Computed values

When a T-phase (P42/nmc) Hf$_{0.5}$Zr$_{0.5}$O$_{2}$ (101) film with 6 layers of metal ions and vacuum on both sides (indices relative to a 3.6 × 3.6 × 5.2 Å cell, Hf and Zr ordered in alternate planes, without passivation, 1 Ba_Hf and 1 O vacancy per 45 Å² cell, dopants in the slab's central layers) is calculated with r2SCAN+rVV10 (remark: not checked against measurements; includes the doped film's leaving its phase), the solution energy per Ba, taking up rock-salt BaO and giving off monoclinic HfO$_{2}$ is 0.300 eV per Ba and the absolute change in vacuum-level offset upon doping is 0.37 eV.